[r²SCAN] Ge2NbSi2W (space group No. 99): resistivity times mean free path, ρλ (along c) = 68.48 10⁻¹⁶ Ω m²
[GGA-PBEsol] InAlTe2 (space group Cc): lowest optical phonon at the zone centre (negative if imaginary) = 15.29 cm⁻¹